| compound | space group | case | theory | average volume per atom [Å³ per atom] |
|---|---|---|---|---|
| ZrTiV₂O₈ | C222 | -0.5% uniaxial strain along [100] | PBEsol | 11.7 |